Computed values

DFT-r2SCAN predicts that a self-supporting film (orientation (110), thickness 0.76 nm) of Cu (space group Fm3̄m) (slab of 6 atomic layers, ordered O adlayer (5.5 atoms/nm²) on the top surface) (remark: this method missed its lab check on elements' work functions) has an average work function of the top and bottom surfaces of 4.98 eV.
r²SCAN+rVV10 predicts that pseudomorphic silver on tungsten (110) has a lower principal misfit strain (positive if stretched) (against its own fcc (111)) of -10.5 %, a higher principal misfit strain (positive if stretched) (against its own fcc (111)) of 9.7 % and an equi-biaxial in-plane strain referenced to volume-matched bcc (110) (positive = tensile) of -2.3 %.
DFT-HSE06 gives a Hᵢ-N_O pair in c-In₂O₃ (charge +1, spin 1/2, about C1 symmetry, nucleus: In with 5 O at 2.15 to 2.23 Å and 1 N at 2.19 Å, 2.19 Å from the atom with the most spin) (remark: this charge is never the stable one) a net unpaired spin inside the atomic Voronoi polyhedron of -0.006 electrons, a s-orbital spin population in the atom's PAW sphere of -0.006 electrons, a net p-electron spin within the atom's projector augmented-wave sphere of -0.005 electrons and a d contribution to the site's PAW-sphere spin magnetisation of 0.001 electrons.
DFT-r2SCAN predicts that F on O's site in amorphous In-Ga-Zn oxide (In:Ga:Zn = 3:1:2) (at an O site originally bonded to In at 2.03 Å, In at 2.05 Å, In at 2.08 Å) (remark: a learned potential made the glass; not checked against measurements; one site in one model; in a larger cell the conduction band may take its electrons) has a (+/-) charge transition level below the CBM of -1.07 eV.
ωB97X-D3(BJ) predicts that the abstraction reaction SiH₃N(CH₃)₂ + H → SiH₂N(CH₃)₂ + H₂ in the gas phase has a ΔSr(T = 298 K, P = 1 bar) of 16.3 J/(mol K) and a ΔZPE_rxn of 1.4 kJ mol⁻¹.
scalar-relativistic ωB97M-V predicts that an isolated neutral Br–Br atom pair (lowest state found, referenced to the free atoms) (remark: not checked against measurements) has an interaction energy at a separation of 1.3 Å of 43.84 eV, an interaction energy at a separation of 1.4 Å of 27.76 eV, an interaction energy at a separation of 1.5 Å of 16.96 eV, an interaction energy at a separation of 1.6 Å of 9.778 eV, an interaction energy at a separation of 1.8 Å of 1.982 eV and an interaction energy at a separation of 2 Å of -1.116 eV.
DFT-PBEsol predicts that layered hexagonal Al₀.₈₃Sc₀.₁₇N alloyed with Gd (12.5% of the cation sublattice), flat layers imposed (σ = 0, single SQS configuration, Al₃₄Sc₈Gd₆N₄₈) (remark: not checked against measurements) has an energy relative to the wurtzite phase of 121.8 meV per formula unit.
rev-vdW-DF2 with spin-orbit coupling predicts that a vdW bilayer of InSe with zero twist angle and AbbA BccB stacking (P⊥ = 2 GPa, sites bottom → top, anions uppercase) (remark: not checked against measurements) has an average electrostatic potential at the top-layer atoms relative to the bottom-layer atoms of -14.5 mV.
r²SCAN+rVV10//rev-vdW-DF2 predicts that the reaction Rh(cyclo[CH2CH2CHCHCH2CHCHCH])(EtCp)* → Rh(EtCp)* + cyclo[CH2CH2CHCHCH2CHCHCH]* on Rh(111) (remark: the same calculation in rev-vdW-DF2 missed its lab check; DFT didn't follow the whole path; the slab's lower magnetic state isn't used) has an activation energy from the adsorbed reactant of 1.03 eV.
ωB97M-V without VV10//ωB97X-D3(BJ) gives gaseous Rh(OMe)2 (name: dimethoxorhodium) a μ_tot of 0.00 D.
r²SCAN with spin–orbit coupling predicts that CsCl-type PdAl (remark: not checked against measurements) has a total Fermi surface area, summed over both spins of 37.5 Å⁻², a ⟨vF⟩ of 11.3 ×10⁵ m/s and an electronic density of states at the Fermi energy, N(EF) of 0.296 states/(eV atom).
PBEsol on r²SCAN geometries predicts that Ru solute in NiAl (space group Pm3̄m) (chemical-potential range limited by precipitation of the pure elements or by vacancies forming spontaneously, without other compounds as competing phases) (remark: the same calculation in r2SCAN missed its lab check) has an equilibrium activation energy for diffusion by the Ni vacancy mechanism, relative to its most stable site (Ni-rich limit) of 4.51 eV and an equilibrium Ea for Ni-vacancy-assisted diffusion from the ground-state site, Al-rich of 3.39 eV.
r²SCAN+rVV10 gives a 2-atom Mo cluster on hydroxylated monoclinic HfO2(-111), with 2.3 terminal OH and 2.3 bridging OH per nm² (no chemical reaction with the support) (remark: this method missed its lab check) an energy of the heaped or upright form less the flat-lying form of 1.14 eV.
r²SCAN+rVV10 gives H₂S on Si(100)-(2×1) where every dimer carries one OH on one atom and one H on the other, the OH always on the same side of the row (coverage 0.85 × 10¹⁴ cm⁻², molecular state) a net charge of the adsorbed species by Bader partitioning of 0.03 e and a vacuum level shift upon adsorption of 0.26 eV.
r²SCAN+rVV10 predicts that GaMe3 adsorbed on diamond(100)-(2×1), with one H on each dimer atom (coverage 0.99 × 10¹⁴ cm⁻², molecular state) has a deformation energy of the surface of 0.00 eV, an adsorbate strain energy (distortion/interaction analysis) of 0.01 eV, an interaction energy of the deformed adsorbate and surface of -0.46 eV and a nonlocal dispersion contribution to the adsorption energy of -0.33 eV.
LAK on r²SCAN geometries gives an O atom (bonded to 3 Ga; 2.75 Å from the defect) at an O vacancy (charge +2; the missing O was bonded to 3 Ga; nearest metals Ga at 2.2 Å, Ga at 2.3 Å, Ga at 2.7 Å, Ga at 3.3 Å and Ga at 3.8 Å) in amorphous Ga₂O₃ (a-Ga₂O₃) (remark: such values missed their lab check; a learned potential made the glass) a NQCC C_Q for ¹⁷O of 6.58 MHz.
DFT-HSE06 predicts that ruthenium atom replacing platinum in a free-standing 1T-PtS₂ monolayer (remark: the defect holds the carrier little better than the perfect sheet does; such values missed their lab check) has a (-/2-) charge transition level above the VBM of 3.11 eV, a (-/2-) charge transition level below the CBM of -0.42 eV and a defect level ε(-1/-2) with respect to the vacuum level of -3.90 eV.
DFT-r2SCAN gives an O atom (bonded to 3 Ga; 3.58 Å from the defect) at interstitial H (charge +1; as a hydroxyl; nearest metals Ga at 2.3 Å, Ga at 2.4 Å, Ga at 2.5 Å, Ga at 2.5 Å and Ga at 3.1 Å) in a-GaZnO (Ga:Zn = 5:1) (remark: such values missed their lab check; a learned potential made the glass) a NQCC C_Q for ¹⁷O of 5.11 MHz and an electric-field-gradient (EFG) asymmetry η of 0.12.
PBEsol on HSE06 geometries gives a Hᵢ-Fᵢ pair in alpha-quartz SiO₂ (q = +1, S = 1/2, approximately C1 symmetry) (remark: HSE06, which gave the structure, may spread the hole too far) an integrated spin density summed over all F sites of 0.16 electrons, an integrated spin density summed over all H sites of 0.00 electrons, an integrated spin density summed over all O sites of 0.85 electrons and an integrated spin density summed over all Si sites of -0.01 electrons.
DD-r²SCAN gives V_B in cubic BAs (charge-state-specific ground-state geometry) (remark: the spin is unsure; not checked against measurements) a (-/2-) charge transition level above the VBM of 1.17 eV, a pressure coefficient of ε(-1/-2) − EV of 0 meV/GPa and a pressure coefficient of the (-1/-2) transition level relative to the conduction band, as depth below the CBM of -7 meV/GPa.
scalar-relativistic r²SCAN gives an isolated pair of neutral S and Au atoms (lowest electronic state found, positive if the Au end is positive) a dipole at 0.7 Å internuclear separation of -1.47 D, a dipole at 0.8 Å internuclear separation of 0.91 D, a dipole at 0.9 Å internuclear separation of 1.38 D, a dipole at 1 Å internuclear separation of 0.11 D, a dipole at 1.1 Å internuclear separation of 0.77 D and a dipole at 1.2 Å internuclear separation of 1.17 D.
DFT-PBEsol predicts that Pca2₁ HfO₂ with Gd on 3.12% and Nb on 3.12% of the cation sites (σ = 0, single SQS configuration, Hf₃₀GdNbO₆₄) (remark: not checked against measurements) has a lattice parameter a of 5.236 Å, a lattice parameter b of 5.026 Å and a unit-cell edge c of 5.050 Å.
LAK on r²SCAN geometries gives a Ga atom (bonded to 4 O; 3.43 Å from the defect) at interstitial H (charge -1; as a hydroxyl; nearest metals Ga at 2.7 Å, In at 2.7 Å, In at 2.8 Å, In at 2.9 Å and In at 3.1 Å) in amorphous In-Ga-Zn oxide (In:Ga:Zn = 2:2:1) (remark: such values missed their lab check; a learned potential made the glass; metals trap two of the electrons, and in HSE06 such forms are almost never as stable as charge +1) a ⁷¹Ga NMR quadrupolar coupling parameter C_Q of -14.1 MHz.
ωB97M-V/SMD//B3LYP-D4 predicts that the aqueous cleavage of the Si-Si bond of Si(OSiH3)3-SiH3 (a cluster model of silicon under its native oxide) by F⁻ (3 added explicit waters, c(etchant) = 1 mol/L, along the associative path) (remark: this method missed its lab check) has a gas-phase ΔEel part of the activation Gibbs energy at 25 °C of -52.7 kJ mol⁻¹, an implicit solvation contribution to the free energy barrier at 25 °C of 63.9 kJ mol⁻¹, a ΔZPE term of the free-energy barrier ΔG‡ at 25 °C of -7.4 kJ mol⁻¹, a thermal enthalpy part of the Gibbs energy barrier at 25 °C of -2.3 kJ mol⁻¹ and a −TΔ‡S (25 °C) of 63.3 kJ mol⁻¹.